Calculated properties

With DFT (r2SCAN), we obtain for Ti5TaN6 (space group C2/m) a crystallographic density D_x of 7.20 g/cc, a formation energy with respect to competing phases of 39 meV atom⁻¹, an energy of cohesion of 6.82 eV atom⁻¹ and a density of states at the Fermi level of 0.43 per eV per atom.
Calculations on Bi2Ta3S6 (space group P63/mcm) with DFT (r2SCAN) yield a crystallographic density D_x of 7.68 g/cc, a formation energy with respect to competing phases of -38 meV atom⁻¹, an energy of cohesion of 5.22 eV atom⁻¹ and a density of states at the Fermi level of 0.30 per eV per atom.
With r²SCAN+rVV10, we obtain for orthorhombic CaPb3Se4 (space group Cmmm) a crystallographic density D_x of 7.17 g/cc, a formation energy with respect to competing phases of 15 meV atom⁻¹ and an energy of cohesion of 3.86 eV atom⁻¹.
With DFT (r2SCAN), we obtain for orthorhombic CdK2Sb2Sr (space group Pmc21) a crystallographic density D_x of 4.26 g/cc, a formation energy with respect to competing phases of -14 meV atom⁻¹ and an energy of cohesion of 2.40 eV atom⁻¹.
Calculations on orthorhombic LaO3Sc (space group Imma) with r²SCAN+rVV10 yield a crystallographic density D_x of 5.84 g/cc and an energy of cohesion of 7.28 eV atom⁻¹. As measured, LaO3Sc (perovskite, Pnma) has a density of 5.786 g/cm³ (from unit-cell volume).
With r²SCAN+rVV10, we obtain for trigonal SSeZr (space group P3m1) a crystallographic density D_x of 4.61 g/cc, a formation energy with respect to competing phases of 0 meV atom⁻¹ and an energy of cohesion of 5.58 eV atom⁻¹.
Calculations on cubic RhSr2 (space group Fm-3m) with DFT (r2SCAN) yield a crystallographic density D_x of 4.78 g/cc, a formation energy with respect to competing phases of 94 meV atom⁻¹, an energy of cohesion of 3.12 eV atom⁻¹ and a density of states at the Fermi level of 1.11 per eV per atom.
Calculations on orthorhombic STi2Zr (space group Cmcm) with DFT-PBEsol yield a crystallographic density D_x of 5.74 g/cc, a formation energy with respect to competing phases of -47 meV atom⁻¹ and a density of states at the Fermi level of 0.66 per eV per atom.
Calculations on orthorhombic GeO4Sn (space group Cmmm) with DFT (r2SCAN) yield a crystallographic density D_x of 6.62 g/cc, a formation energy with respect to competing phases of 51 meV atom⁻¹ and an energy of cohesion of 4.88 eV atom⁻¹.
Calculations on orthorhombic BiCuS2 (space group Pnma) with r²SCAN+rVV10 yield a crystallographic density D_x of 6.48 g/cc, a formation energy with respect to competing phases of -4 meV atom⁻¹ and an energy of cohesion of 3.56 eV atom⁻¹. In the lab, it shows a density of 6.393 g/cm³ (emplectite, calculated from cell, X-ray).
Calculations on tetragonal La4Mo2O11 (space group P42/n) with r²SCAN+U yield a crystallographic density D_x of 6.39 g/cc and a formation energy with respect to competing phases of 11 meV atom⁻¹.
Calculations on Ni3(PO4)2·8H2O (space group C2/m) with r²SCAN+U+rVV10 yield a crystallographic density D_x of 2.99 g/cc and a formation energy with respect to competing phases of -11 meV atom⁻¹. Experimentally, Ni3(PO4)2·8H2O (C2/m) has a density of 2.85 g/cm³.